Calculated properties

Within GGA-PBEsol, GeSi₂O₆ (C2) (+1.5% uniaxial strain along [001], other dimensions held) (remark: doubtful) is found to have a hole mass (harmonic mean over directions) of 3.707 m_e.
Within GGA-PBE, BVO₄ (I-4) (at 4 GPa) (remark: doubtful) is found to have a hole mass (harmonic mean over directions) of 3.264 m_e.
Within GGA-PBE, ordered LiTa₀.₅Nb₀.₅O₃ (R-3) (+1% biaxial strain in the (0001) plane) is found to have a hole mass (harmonic mean over directions) of 1.892 m_e, an energy relative to the unstrained cell of 1.346 meV/atom and a mean in-plane stress, positive in tension of 2.367 GPa.
Within DFT-LDA, YScO3 (P2/m) is found to have a hole mass (harmonic mean over directions) of 0.874 m_e.
Within GGA-PBEsol, Sc₃YO₆ (R3) (+2.4% uniaxial strain along [0001]) (remark: doubtful) is found to have a hole mass (harmonic mean over directions) of 2.041 m_e.
Within GGA-PBE, Pb₂MgS₂Se (Immm) is found to have a hole mass (harmonic mean over directions) of 0.248 m_e, a shear modulus (Hill average) of 21.37 GPa, a Young's modulus (Hill average) of 56.69 GPa, a Poisson's ratio (Hill average) of 0.327 and a longitudinal speed of sound in a polycrystal of 3.586 km/s.
cubic AlLaO₃ (Pm-3m) (-1.5% uniaxial strain along [110]) was studied in WC (remark: doubtful), where its hole mass (harmonic mean over directions) equals 0.912 m_e.
A 2D sheet of GeBiInS₄ was studied in GGA-PBE, where its hole mass (harmonic mean over directions) equals 0.762 m_e.
Within r2SCAN meta-GGA, Ga₂ScYO₆ (P-3m1) (+1.5% biaxial strain in the (10-10) plane) is found to have a hole mass (harmonic mean over directions) of 1.210 m_e, an energy relative to the unstrained cell of 4.246 meV/atom and a mean in-plane stress, positive in tension of 4.118 GPa.
Within PBE+D3, Ga₄CaO₇ (C2/c) (-2% biaxial strain in the (001) plane) (remark: doubtful) is found to have a hole mass (harmonic mean over directions) of 1.809 m_e.
Within DFT-LDA, In₂Zn₃Si₃N₈ (Pm) (-1.5% uniaxial strain along [100]) is found to have a hole mass (harmonic mean over directions) of 0.819 m_e.
Within GGA-PBEsol, ordered Ba₀.₅Sr₀.₅Hf₀.₅Ti₀.₅O₃ (Pmmm) is found to have a hole mass (harmonic mean over directions) of 1.223 m_e.
Al₇P₂As₅ (R3m) (-1% biaxial strain in the (0001) plane) was studied in GGA-PBE, where its hole mass (harmonic mean over directions) equals 0.281 m_e.
Within r2SCAN+D3(BJ)-ATM, Hf₂SnZrSi₄O₁₆ (Immm) is found to have a hole mass (harmonic mean over directions) of 1.628 m_e.
Within AM05, Al₂GaAs₂P (Cm) (+3.6% uniaxial strain along [100]) is found to have a hole mass (harmonic mean over directions) of 0.209 m_e.
Within BLYP, ordered Na₀.₅Li₀.₅GaSe₂ (C222₁) is found to have a hole mass (harmonic mean over directions) of 0.622 m_e.
GaIn4N5 (R3m) was studied in mBJ, where its hole mass (harmonic mean over directions) equals 0.262 m_e.
Within r2SCAN meta-GGA, HfLi₂F₆ (P-31m) (remark: doubtful) is found to have a hole mass (harmonic mean over directions) of 2.171 m_e.
RuAs₄ (P-1) was studied in GGA-PBE, where its hole mass (harmonic mean over directions) equals 0.548 m_e.
Within r2SCAN meta-GGA, ordered Hf₀.₂₅Ti₀.₂₅Zr₀.₅O₂ (Immm) is found to have a hole mass (harmonic mean over directions) of 1.981 m_e.
cubic TiBaO₃ (Pm-3m) (-2% uniaxial strain along [001]) was studied in DFT-LDA (remark: doubtful: the differences between the cells may be largely numerical noise or rounding), where its hole mass (harmonic mean over directions) equals 1.074 m_e.
cubic K2SiF6 (Fm-3m) (+0.8% uniaxial strain along [001]) was studied in GGA-PBE (remark: doubtful), where its hole mass (harmonic mean over directions) equals 6.352 m_e.
ordered MgS₀.₂Se₀.₄Te₀.₄ (Imm2) was studied in GGA-PBEsol (remark: doubtful), where its hole mass (harmonic mean over directions) equals 0.751 m_e.
Within DFT-LDA, glaserite-type K3NaSe2O8 (P-3m1) (+1.5% uniaxial strain along [1-100]) (remark: doubtful) is found to have a hole mass (harmonic mean over directions) of 4.039 m_e.